{"compound": "Ba3SrNb2O9", "space_group": "P63/mmc", "system": "electrons", "method": "HSE06 with spin–orbit coupling", "S at carrier concentration 1e+18 cm⁻³ and T = 600 K [uV/K]": -740, "S at carrier concentration 1e+19 cm⁻³ and T = 600 K [uV/K]": -542, "S at carrier concentration 1e+20 cm⁻³ and T = 600 K [uV/K]": -346, "S at carrier concentration 1e+21 cm⁻³ and T = 600 K [uV/K]": -157}
{"compound": "LuAuGe", "space_group": "P6_3mc, hexagonal", "system": "n-type conduction", "method": "r2SCAN with spin–orbit coupling", "remark": "The undoped crystal's own electrons and holes change the coefficient by 10 μV/K or more up to 10²¹ per cm³ at 300 K, up to 10²¹ at 600 K and up to 10²¹ at 900 K, and the second set's often at heavier doping and lower temperature too. Those values hang on the overlap, and on giving electrons and holes the same relaxation time. r2SCAN can close a real gap", "S at carrier concentration 1e+18 cm⁻³ and T = 600 K [uV/K]": -50, "S at carrier concentration 1e+19 cm⁻³ and T = 600 K [uV/K]": -51, "S at carrier concentration 1e+20 cm⁻³ and T = 600 K [uV/K]": -64, "S at carrier concentration 1e+21 cm⁻³ and T = 600 K [uV/K]": -90}
{"compound": "dipotassium rhodizonate (KC3O3)", "system": "holes", "method": "r2SCAN with spin–orbit coupling", "remark": "The undoped crystal's own electrons and holes change the coefficient by 10 μV/K or more up to 10¹⁸ per cm³ at 900 K, and the second set's often at heavier doping and lower temperature too. Those values hang on the gap, and on giving electrons and holes the same relaxation time. r2SCAN usually makes a gap too narrow. HSE06 gives these bands a gap of 1.79 eV; The holes are so heavy that they may hop rather than move in bands, which the calculation assumes", "S at carrier concentration 1e+18 cm⁻³ and T = 600 K [uV/K]": 769, "S at carrier concentration 1e+19 cm⁻³ and T = 600 K [uV/K]": 570, "S at carrier concentration 1e+20 cm⁻³ and T = 600 K [uV/K]": 372, "S at carrier concentration 1e+21 cm⁻³ and T = 600 K [uV/K]": 170}
{"compound": "ZnBe2Te3", "space_group": "Cc, monoclinic", "system": "n-type conduction", "method": "r2SCAN with spin–orbit coupling", "S at carrier concentration 1e+18 cm⁻³ and T = 600 K [uV/K]": -613, "S at carrier concentration 1e+19 cm⁻³ and T = 600 K [uV/K]": -416, "S at carrier concentration 1e+20 cm⁻³ and T = 600 K [uV/K]": -230, "S at carrier concentration 1e+21 cm⁻³ and T = 600 K [uV/K]": -87}
{"compound": "Na2SiO3", "space_group": "Cmc21", "system": "holes", "method": "HSE06 with spin–orbit coupling", "S at carrier concentration 1e+18 cm⁻³ and T = 600 K [uV/K]": 834, "S at carrier concentration 1e+19 cm⁻³ and T = 600 K [uV/K]": 636, "S at carrier concentration 1e+20 cm⁻³ and T = 600 K [uV/K]": 437, "S at carrier concentration 1e+21 cm⁻³ and T = 600 K [uV/K]": 240}
{"compound": "BaSnSi2O6", "space_group": "Cmcm, orthorhombic", "system": "holes", "method": "r2SCAN with spin–orbit coupling", "remark": "The holes are so heavy that they may hop rather than move in bands, which the calculation assumes", "S at carrier concentration 1e+18 cm⁻³ and T = 600 K [uV/K]": 813, "S at carrier concentration 1e+19 cm⁻³ and T = 600 K [uV/K]": 614, "S at carrier concentration 1e+20 cm⁻³ and T = 600 K [uV/K]": 416, "S at carrier concentration 1e+21 cm⁻³ and T = 600 K [uV/K]": 215}
{"compound": "BaAg2SnS4", "space_group": "I222, orthorhombic", "system": "holes", "method": "HSE06 with spin–orbit coupling", "S at carrier concentration 1e+18 cm⁻³ and T = 600 K [uV/K]": 489, "S at carrier concentration 1e+19 cm⁻³ and T = 600 K [uV/K]": 294, "S at carrier concentration 1e+20 cm⁻³ and T = 600 K [uV/K]": 122}
{"compound": "MgZnSi2As4", "space_group": "I-4, tetragonal", "system": "n-type conduction", "method": "HSE06 with spin–orbit coupling", "S at carrier concentration 1e+18 cm⁻³ and T = 600 K [uV/K]": -525, "S at carrier concentration 1e+19 cm⁻³ and T = 600 K [uV/K]": -335, "S at carrier concentration 1e+20 cm⁻³ and T = 600 K [uV/K]": -191, "S at carrier concentration 1e+21 cm⁻³ and T = 600 K [uV/K]": -77}
{"compound": "dilithium 4,4'-biphenyldicarboxylate (C14H8Li2O4)", "system": "n-type conduction", "method": "r2SCAN with spin–orbit coupling", "S at carrier concentration 1e+18 cm⁻³ and T = 600 K [uV/K]": -742, "S at carrier concentration 1e+19 cm⁻³ and T = 600 K [uV/K]": -543, "S at carrier concentration 1e+20 cm⁻³ and T = 600 K [uV/K]": -345, "S at carrier concentration 1e+21 cm⁻³ and T = 600 K [uV/K]": -141}
{"compound": "La2W3O12", "space_group": "C2/c, monoclinic", "system": "holes", "method": "r2SCAN with spin–orbit coupling", "remark": "The holes are so heavy that they may hop rather than move in bands, which the calculation assumes", "S at carrier concentration 1e+18 cm⁻³ and T = 600 K [uV/K]": 794, "S at carrier concentration 1e+19 cm⁻³ and T = 600 K [uV/K]": 595, "S at carrier concentration 1e+20 cm⁻³ and T = 600 K [uV/K]": 397, "S at carrier concentration 1e+21 cm⁻³ and T = 600 K [uV/K]": 202}
{"compound": "GeO", "space_group": "Pmn2_1, orthorhombic", "system": "holes", "method": "HSE06 with spin–orbit coupling", "S at carrier concentration 1e+18 cm⁻³ and T = 600 K [uV/K]": 557, "S at carrier concentration 1e+19 cm⁻³ and T = 600 K [uV/K]": 361, "S at carrier concentration 1e+20 cm⁻³ and T = 600 K [uV/K]": 176, "S at carrier concentration 1e+21 cm⁻³ and T = 600 K [uV/K]": 55}
{"compound": "BaW2TeO9", "space_group": "P2_1, monoclinic", "system": "n-type conduction", "method": "HSE06 with spin–orbit coupling", "S at carrier concentration 1e+18 cm⁻³ and T = 600 K [uV/K]": -780, "S at carrier concentration 1e+19 cm⁻³ and T = 600 K [uV/K]": -582, "S at carrier concentration 1e+20 cm⁻³ and T = 600 K [uV/K]": -384, "S at carrier concentration 1e+21 cm⁻³ and T = 600 K [uV/K]": -186}
{"compound": "ZnGa2Te3S", "space_group": "P1, triclinic", "system": "n-type conduction", "method": "r2SCAN with spin–orbit coupling", "S at carrier concentration 1e+18 cm⁻³ and T = 600 K [uV/K]": -420, "S at carrier concentration 1e+19 cm⁻³ and T = 600 K [uV/K]": -233, "S at carrier concentration 1e+20 cm⁻³ and T = 600 K [uV/K]": -120}
{"compound": "Ba3SrSb2O9", "space_group": "P-1", "system": "electrons", "method": "r2SCAN with spin–orbit coupling", "S at carrier concentration 1e+18 cm⁻³ and T = 600 K [uV/K]": -480, "S at carrier concentration 1e+19 cm⁻³ and T = 600 K [uV/K]": -285, "S at carrier concentration 1e+20 cm⁻³ and T = 600 K [uV/K]": -114}
{"compound": "Sr2Sb2O2S3", "space_group": "C2/m, monoclinic", "system": "holes", "method": "HSE06 with spin–orbit coupling", "S at carrier concentration 1e+18 cm⁻³ and T = 600 K [uV/K]": 559, "S at carrier concentration 1e+19 cm⁻³ and T = 600 K [uV/K]": 363, "S at carrier concentration 1e+20 cm⁻³ and T = 600 K [uV/K]": 182, "S at carrier concentration 1e+21 cm⁻³ and T = 600 K [uV/K]": 75}
{"compound": "K2U2O7", "space_group": "P2_1/c, monoclinic", "system": "holes", "method": "HSE06 with spin–orbit coupling", "S at carrier concentration 1e+18 cm⁻³ and T = 600 K [uV/K]": 727, "S at carrier concentration 1e+19 cm⁻³ and T = 600 K [uV/K]": 528, "S at carrier concentration 1e+20 cm⁻³ and T = 600 K [uV/K]": 331, "S at carrier concentration 1e+21 cm⁻³ and T = 600 K [uV/K]": 142}
{"compound": "LiH2AsO4", "space_group": "Pna2_1, orthorhombic", "system": "holes", "method": "r2SCAN with spin–orbit coupling", "remark": "The holes are so heavy that they may hop rather than move in bands, which the calculation assumes", "S at carrier concentration 1e+18 cm⁻³ and T = 600 K [uV/K]": 862, "S at carrier concentration 1e+19 cm⁻³ and T = 600 K [uV/K]": 664, "S at carrier concentration 1e+20 cm⁻³ and T = 600 K [uV/K]": 466, "S at carrier concentration 1e+21 cm⁻³ and T = 600 K [uV/K]": 267}
{"compound": "Mg2HgSe3", "space_group": "Cc, monoclinic", "system": "holes", "method": "HSE06 with spin–orbit coupling", "S at carrier concentration 1e+18 cm⁻³ and T = 600 K [uV/K]": 665, "S at carrier concentration 1e+19 cm⁻³ and T = 600 K [uV/K]": 468, "S at carrier concentration 1e+20 cm⁻³ and T = 600 K [uV/K]": 275, "S at carrier concentration 1e+21 cm⁻³ and T = 600 K [uV/K]": 107}
{"compound": "Y2TeO6", "space_group": "P2_12_12_1, orthorhombic", "system": "holes", "method": "r2SCAN with spin–orbit coupling", "remark": "The holes are so heavy that they may hop rather than move in bands, which the calculation assumes", "S at carrier concentration 1e+18 cm⁻³ and T = 600 K [uV/K]": 840, "S at carrier concentration 1e+19 cm⁻³ and T = 600 K [uV/K]": 641, "S at carrier concentration 1e+20 cm⁻³ and T = 600 K [uV/K]": 443, "S at carrier concentration 1e+21 cm⁻³ and T = 600 K [uV/K]": 242}
{"compound": "Au3NbTe4", "space_group": "P-43m", "system": "holes", "method": "HSE06 with spin–orbit coupling", "S at carrier concentration 1e+18 cm⁻³ and T = 600 K [uV/K]": 509, "S at carrier concentration 1e+19 cm⁻³ and T = 600 K [uV/K]": 314, "S at carrier concentration 1e+20 cm⁻³ and T = 600 K [uV/K]": 146, "S at carrier concentration 1e+21 cm⁻³ and T = 600 K [uV/K]": 78}
{"compound": "Ti(SeO3)2", "space_group": "P2_1/c, monoclinic", "system": "holes", "method": "HSE06 with spin–orbit coupling", "S at carrier concentration 1e+18 cm⁻³ and T = 600 K [uV/K]": 824, "S at carrier concentration 1e+19 cm⁻³ and T = 600 K [uV/K]": 626, "S at carrier concentration 1e+20 cm⁻³ and T = 600 K [uV/K]": 428, "S at carrier concentration 1e+21 cm⁻³ and T = 600 K [uV/K]": 233}
{"compound": "CaAgVO4", "space_group": "Pnma, orthorhombic", "system": "holes", "method": "r2SCAN with spin–orbit coupling", "S at carrier concentration 1e+18 cm⁻³ and T = 600 K [uV/K]": 781, "S at carrier concentration 1e+19 cm⁻³ and T = 600 K [uV/K]": 583, "S at carrier concentration 1e+20 cm⁻³ and T = 600 K [uV/K]": 386, "S at carrier concentration 1e+21 cm⁻³ and T = 600 K [uV/K]": 193}
{"compound": "BaMgO2", "space_group": "P4/nmm, tetragonal", "system": "holes", "method": "HSE06 with spin–orbit coupling", "S at carrier concentration 1e+18 cm⁻³ and T = 600 K [uV/K]": 830, "S at carrier concentration 1e+19 cm⁻³ and T = 600 K [uV/K]": 631, "S at carrier concentration 1e+20 cm⁻³ and T = 600 K [uV/K]": 433, "S at carrier concentration 1e+21 cm⁻³ and T = 600 K [uV/K]": 234}
{"compound": "Ba2ZrGeO6", "space_group": "Fm-3m, cubic", "system": "n-type conduction", "method": "r2SCAN with spin–orbit coupling", "S at carrier concentration 1e+18 cm⁻³ and T = 600 K [uV/K]": -651, "S at carrier concentration 1e+19 cm⁻³ and T = 600 K [uV/K]": -454, "S at carrier concentration 1e+20 cm⁻³ and T = 600 K [uV/K]": -269, "S at carrier concentration 1e+21 cm⁻³ and T = 600 K [uV/K]": -127}